Computed values

When Zr3CuAl3Sn2 (P-62m) is calculated with PET-MAD-S 1.6 (machine-learned potential), the formation energy from the elements is -0.43 eV atom⁻¹.

We ran DFT-LDA on Sc3GaPb (Pm-3m) and found that its formation energy from the elements is -0.23 eV atom⁻¹.

We ran GGA-PBEsol on Sr3Zn2O5 (Immm) and found that its formation energy from the elements is -2.18 eV atom⁻¹.

We ran GGA-PBEsol on Rb3NbO4 (Imm2) and found that its formation energy from the elements is -2.15 eV atom⁻¹.

When LiAgAl2Se4 (I-4) is calculated with DFT-LDA, the formation energy from the elements is -0.83 eV atom⁻¹.

When PbHg5S2Te4 (P3m1) is calculated with DFT-LDA (remark: doubtful: it includes the strain energy of another functional's geometry), the formation energy from the elements is -0.11 eV atom⁻¹.

We ran mBEEF on CaMgSbI (R-3m) (remark: doubtful: it includes the strain energy of another functional's geometry) and found that its formation energy from the elements is -1.21 eV atom⁻¹.

When CaYZn4 (F-43m) is calculated with AM05 (remark: doubtful: it includes the strain energy of another functional's geometry), the formation energy from the elements is -0.31 eV atom⁻¹.

When TaSi3Ge4 (Pm) is calculated with PET-OMat-S (machine-learned potential), the formation energy from the elements is 0.36 eV atom⁻¹.

We ran HSE on ordered AuSn0.5Ge0.5Te2 (Fmm2) and found that its formation energy from the elements is -0.05 eV atom⁻¹.

We ran MS0 on MoPbO2 (C2/m) (remark: doubtful: it includes the strain energy of another functional's geometry) and found that its formation energy from the elements is -1.24 eV atom⁻¹.

We ran HSE06+D3(BJ) on CB4Cl6O (R3m) and found that its formation energy from the elements is -0.77 eV atom⁻¹.